First-principles data

At the r2SCAN level, Ag₂FeGeS₄ [I-4] (T = 300 K) shows a phonon frequency below which 50% of the heat is carried of 28 1/cm and a phonon frequency below which 90% of the heat is carried of 116 1/cm.